First-principles data

Task: estimate the DLPNO-CCSD(T)/CBS//B3LYP-D4 plus ωB97M-V/SMD solvation result for the aqueous cleavage of the Si-H bond of SiH2(NH2)-H (a cluster model of hydrogen-rich nitride or polysilazane) by water (3 further explicit waters, in pure water, associative path) (remark: this method missed its lab check; probably overstates the barrier, as another protonated group would leave first).
Answer: Gibbs free energy barrier at 25 °C (largest rise from the reactants or any preceding minimum) 109.5 kJ mol⁻¹ and per-bond log10 TST rate (rate in s⁻¹) in water alone at T = 25 °C -6.4

Task: estimate the r2SCAN result for interfacial Sc in the Cu(111)/N-TiN(111) coincidence interface (N-terminated TiN) (one solute per 0.66 nm² of interface, lattice-matched at 4:3 surface cells with a 30° twist, mismatch strain of -2.4% and -2.4% taken up by TiN) (remark: not checked against measurements; an idealized interface, with no sites tried inside the TiN; the two sides sheared, so it depends on the coverage).
Answer: free-surface segregation energy of a solute from a substitutional site in bulk Cu to the Cu fracture surface (negative if bound) -0.54 eV

Task: estimate the RPBE//rev-vdW-DF2 result for the reaction Rh(cod)(Cp)* → Rh(cyclo[CH2CH2CHCHCH2CHCHCH])(Cp)* + H* on Rh(100) (cod: 1,5-cyclooctadiene) (remark: this method puts whole depositions too far uphill; an adsorbate's ring lies on the surface, and has nearly left its metal).
Answer: reaction energy for separately adsorbed reactants and products -0.23 eV

Q: What does DD-PBE0 on HSE06 geometries give for Sc on Ti's site in anatase TiO2 in I41/amd (charge 0, spin 1/2, about C2v symmetry, nucleus: Sc with 6 O at 2.03 to 2.24 Å, part of the defect, 2.24 Å from the atom with the most spin) (remark: transition-metal guests' couplings missed their lab check; a lower, rearranged state exists)?
A: The isotropic component of the ⁴⁵Sc hyperfine interaction is -9.00 MHz and the (A_∥ − a_iso)/2 for the ⁴⁵Sc nucleus is -0.26 MHz.

Q: What does r2SCAN give for a Zn atom (bonded to 4 O; 3.40 Å from the defect) at an O vacancy holding one H (charge +1; as H on metal; the missing O was bonded to 1 Ga and 2 Zn; nearest metals Ga at 1.7 Å, Zn at 1.9 Å, Zn at 3.3 Å, Zn at 3.3 Å and Ga at 3.3 Å) in amorphous Ga-Zn oxide (Ga:Zn = 1:2) (remark: not checked against measurements; a learned potential made the glass; without the cell's charged background, about 0.2 eV higher per unit of positive charge; with the core hole its sign may differ)?
A: The initial-state ΔBE(Zn 1s) vs. the Zn mean in the defect-free film is -0.02 eV and the Zn 1s binding energy shift without final-state effects, relative to the same atom in the absence of the defect is 0.01 eV.

Q: What does HSE06 at r2SCAN's lattice give for the O_P–Hᵢ pair in 3C-GaP (0 charge state, C_3v configuration) (remark: the cell may be too small)?
A: The bond length r(H–Ga) at the defect centre (64-site cell, one-point Brillouin-zone sampling) is 1.533 angstrom and the bond length r(O–H) at the defect centre (64-site cell, one-point Brillouin-zone sampling) is 1.955 angstrom.

Q: What does r2SCAN give for an O atom (bonded to 4 In; 3.55 Å from the defect) at an O vacancy holding two H (charge +2; as one H on metal and a hydroxyl; the missing O was bonded to 4 In; nearest metals In at 2.1 Å, In at 2.1 Å, In at 2.4 Å, In at 2.6 Å and In at 3.5 Å) in amorphous In2O3 (remark: not checked against measurements; a learned potential made the glass; without the cell's charged background, about 0.2 eV higher per unit of positive charge; with the core hole its sign may differ)?
A: The initial-state ΔBE(O 1s) vs. the O mean in the defect-free film is 0.54 eV and the O 1s binding energy shift without final-state effects, relative to the same atom in the absence of the defect is 0.29 eV.

Task: estimate the r2SCAN result for Ni migration by the interstitial mechanism in TaB2 in P6/mmm.
Answer: Ni magnetic moment in the lowest-energy configuration 0 μB, relaxation volume Ω_rel of the lowest-energy state 17.3 Å3 and nearest nickel-boron separation in the lowest-energy state 1.92 angstrom

Task: estimate the r2SCAN result for the La_Ga defect in ordered Ga₀.₇₅Al₀.₂₅P in P4̄3m (alloy with an ordered atomic arrangement).
Answer: nearest-neighbour La–P distance, charge state +1 2.73 angstrom, off-centre displacement of the La atom at charge +1 0.61 angstrom, nearest-neighbour La–P distance, charge state 0 2.75 angstrom and off-centre displacement of the La atom at charge 0 0.15 angstrom

Task: estimate the LAK on r2SCAN geometries result for an O atom (bonded to 1 In and 3 Zn; 3.35 Å from the defect) at an O vacancy (charge 0; the missing O was bonded to 4 Zn; nearest metals Zn at 1.6 Å, Zn at 1.7 Å, Zn at 1.8 Å, Zn at 1.8 Å and Ga at 3.5 Å) in amorphous In-Ga-Zn oxide (In:Ga:Zn = 1:1:4) (remark: such values missed their lab check; a learned potential made the glass).
Answer: ¹⁷O NMR quadrupolar coupling parameter C_Q -2.68 MHz

Task: estimate the r2SCAN-D4//ωB97X-D3(BJ) result for the gas-phase dissociative electron attachment e⁻ + La(NEtMe)2(OH) → La(NEtMe)(OH)⁻ + NEtMe (remark: not checked against measurements).
Answer: E_th (thermochemical, 0 K) 2.68 eV

Q: What does DD-PBE0 on r2SCAN geometries give for an extra Rh atom in amorphous MgSiO3 (charge +2, Fermi level at mid-gap, mean over cells' lowest sites) (remark: not checked against measurements; a learned potential made the glass; the glass settled further in some cells)?
A: The solution energy with a gas-phase Rh atom as reference is -1.91 eV.

Q: What does DLPNO-CCSD(T)/CBS//B3LYP-D4 plus ωB97M-V/SMD solvation give for HF₂⁻-mediated Si–O bond scission in the SiGe model cluster SiH₂(GeH₃)-OH in water (3 additional explicit water molecules, 1 M etchant, associative mechanism) (remark: this method missed its lab check; no saddle was found, so a constrained structure stands in for it)?
A: The activation free energy from the separated reactants to the first transition state (Si–F bond formation) at 25 °C is 56.9 kJ mol⁻¹ and the TS3 free energy vs. free reactants (Si-O bond rupture, 25 °C) is 31.9 kJ mol⁻¹.

Task: estimate the r2SCAN result for an F interstitial at the coincidence-lattice interface between B20-type CoSi(001) and Ti(0001) (areal solute density 1/1.15 nm⁻², commensurate 6:15 surface cells, θ = 0°, ε(Ti) = 3.4%, -0.5%) (remark: not checked against measurements; an idealized interface, with no sites tried inside the Ti; the partner has distorted; r2SCAN probably overstates its magnetism; a lower, rearranged form isn't counted; may not be fully relaxed; the host has moments that may be an artifact; the interface was relaxed in a higher electronic state; the conductor would break within itself first).
Answer: free-surface segregation energy from an interstitial site in bulk CoSi (negative if bound) (solute on the Ti fracture surface) -8.31 eV

Task: estimate the HSE06 result for interstitial C in rock-salt PbSe in Fm-3m (remark: a lower state may be missing; a charge may not be stable; a further charge may be stable; this method missed its lab check).
Answer: highest stable defect charge state 4 e and lowest value of q among the stable charge states -2 e

Q: What does rev-vdW-DF2 give for the reaction Co(tmeda)Cl2* → CoCl2* + tmeda* on Si-terminated CoSi2(111) precovered with 5.4 CH3 per nm² (1.49 nm² cell, tmeda: tetramethylethylenediamine) (remark: this method missed its lab check on clean surfaces' barriers; the surface itself rearranges; DFT didn't follow the whole path)?
A: The activation energy (E_a) relative to the adsorbed reactant state is 1.08 eV and the change in apparent activation energy relative to the clean surface, both measured from the gas phase is 0.68 eV.